Crystal; System; Method; Remark; Energy of the final state relative to the neutral site alone and HCl in the gas [eV]
an O vacancy near the interface of HfO2/SiO2 on Si(001); 0.3 Å into the Si from interface 1, the upper (001) face of Si against SiO2, total charge 0, reaction: among the atoms of Si-Si + HCl, a step that breaks Si-Si, Hf-Cl and O-H and forms Si-H, Si-Cl and Si-H; r2SCAN+rVV10; "one path at one site in one model; an end point may not be fully relaxed; the path dips below its end; not checked against measurements"; -0.24